At the r2SCAN level, stibiocolumbite (NbSbO<sub>4</sub>) shows a distance between the nearest niobium and oxygen atoms of 1.84 Å and a distance between the nearest antimony and oxygen atoms of 2.02 Å.
According to r2SCAN, Ir<sub>2</sub>CaO<sub>6</sub> (Pnma) has an rms atomic displacement of calcium per Cartesian direction at 0 K of 0.046 Å, an rms atomic displacement of iridium per Cartesian direction at 0 K of 0.025 Å and an rms atomic displacement of oxygen per Cartesian direction at 0 K of 0.054 Å.
At the HSE06 with spin–orbit coupling level, electrons as charge carriers in NaOH·H<sub>2</sub>O (Pbca) shows a maximum PF/τ at 300 K of 2.9 ×10¹⁰ W/(m K² s), a maximum PF/τ at 600 K of 8.4 ×10¹⁰ W/(m K² s) and a maximum PF/τ at 900 K of 16 ×10¹⁰ W/(m K² s).
According to r2SCAN, ZnYPO (R-3m) has an average linear thermal expansion coefficient at 1000 K of 11.6 ppm/°C and an average linear thermal expansion coefficient at 1300 K of 11.6 ppm/°C.